Computed values

Crystal & Space group & Theory & Result \\
\hline
TlTmTe$_2$ & R$\bar{3}$m & r2SCAN+rVV10 & m$_h$ (∥ ab) 0.29 mₑ; c-axis hole effective mass 0.15 mₑ \\
Ti$_2$PdCu$_2$ & P4/nmm & r2SCAN & reflectivity (450 nm) 42 %; reflectivity (550 nm) 52 %; reflectivity (633 nm) 52 %; reflectivity (650 nm) 52 % \\
Sc$_3$Ni$_2$Ge$_4$ & C2/m & r2SCAN & average interband ε₂ between 800 and 2500 nm 28 \\
Rb$_3$Na$_2$AgF$_9$ & C2/m & HSE06 & magnitude of the largest Ag magnetic moment within atomic spheres 0.41 μ_B; magnitude of the largest F magnetic moment within atomic spheres 0.23 μ_B \\
C$_{15}$H$_{12}$N$_4$O & P$\bar{1}$ & r2SCAN+rVV10 & nearest-neighbour C–H distance 1.08 Å; nearest-neighbour C–N distance 1.32 Å; shortest N–N distance 1.32 Å; nearest-neighbour C–O distance 1.33 Å; shortest C–C distance 1.38 Å \\
La2Au4Al3Sn & P-4m2 & r2SCAN & single-crystal elastic constant C11 151 GPa; single-crystal elastic constant C12 52.8 GPa; single-crystal elastic constant C13 86.3 GPa; single-crystal elastic constant C33 136 GPa; single-crystal elastic constant C44 45.8 GPa; single-crystal elastic constant C66 35.2 GPa \\
CoGaGe & F$\bar{4}$3m & r2SCAN & average partial charge on cobalt by Bader partitioning -0.48 e; average partial charge on gallium by Bader partitioning 0.46 e; average partial charge on germanium by Bader partitioning 0.02 e \\
La$_3$BiO$_6$ & R$\bar{3}$ & r2SCAN shifted to the HSE06 gap & ordinary refractive index at 589 nm 2.16; refractive index along the c axis at 589 nm 2.13 \\